Formula  Symmetry  Case  Functional  Remark  Result
RuRhGa₂  No. 225  neutral Ru vacancy, 32-atom host supercell, chemical potentials taken from the elemental phases  PBEsol  doubtful  E_f 0.64 eV
Sb₂Ge₃O₉  No. 176  2D sheet, 2L  r2SCAN+D3(BJ)  -  electron affinity χ 1.97 eV
ZrSi2-type HfSi₂  -  -  vdW-DF  -  density of electronic states g(E) within roughly 0.2 eV on either side of the Fermi level 0.221 states/eV per atom
B₃As₂Sb  No. 44  Si-on-As substitution, sublattice concentration 1/10  LDA  doubtful  ΔE_sub 0.40 eV